DFT results

Compound & Space group & Case & Functional & Remark & Result \\
\hline
NdN & Fm-3m & (110) surface, 3.5 Å film & r2SCAN & - & maximum local spin moment 2.694 μB \\
VRhNi$_{2}$ & P4/mmm & - & HSE06 & - & average volume per atom 12 Å3/atom \\
MgHfPd2 & P63/mmc & Cu substituting for Pd, 1 in 16 & PBEsol & - & ΔE$_{sub}$ 1.0 eV \\
NbPd3Zn2 & P4/mmm & - & PET-OMAD-S (machine-learned potential) & - & B$_{0}$ 167 GPa \\
BaScIrO$_{6}$ & P312 & neutral Ba self-interstitial (Ba$_{i}$), 27-atom host supercell, chemical potentials taken from the elemental phases & LDA & doubtful: it includes the strain energy of another functional's geometry & defect formation energy -5.4 eV \\
Mg2CuF8 & C2/m & - & AM05+U & - & maximum local spin moment 1.066 μB \\
InSb$_{5}$Te$_{9}$ & Cm & sheet, 1 layer thick & HSE06+D3 & - & calculated energy gap 0.8 eV \\
Mg$_{2}$YAg & F-43m & (110) surface plane, 5.0-Å-thick slab & r2SCAN & - & workfunction 3.5 eV \\
bismuth orthophosphate (BiPO$_{4}$) & Cmcm & (100) surface plane, 10.5-Å-thick slab & HSEsol & doubtful: it includes the strain energy of another functional's geometry & surface energy per unit area 0.5 J m⁻² \\
TiRh$_{4}$Al$_{3}$ & P4/mmm & neutral Rh-site vacancy (V$_{Rh}$), 32-atom host supercell, chemical potentials taken from the elemental phases & OFR2 & doubtful: it includes the strain energy of another functional's geometry & defect formation energy 1.7 eV \\
KLiRhF6 & P312 & (11-20) surface, 10.5 Å film & r2SCAN & - & maximum local spin moment 0.627 μB \\
La2Ir4CuGa3 & P-4m2 & neutral La-on-Ga antisite (4-fold site), 30-atom cell, from the pure elements & r2SCAN+D3(BJ)-ATM & - & defect formation energy 0.7 eV \\